Calculated properties

the aqueous cleavage of the Si-O bond of Si(OH)2-O in the ring Si(OH)2O(Si(OH)2O) (a cluster model of strained SiO2) by HF with H3O⁺, 3 further explicit waters, etchant at 1 mol/L, its parts already together, associative path by ωB97M-V/C-PCM//B3LYP-D4 (remark: this method missed its lab check) -> Gibbs free energy change for forming the intermediate adduct from the separated reactants at 25 °C -11.8 kJ mol⁻¹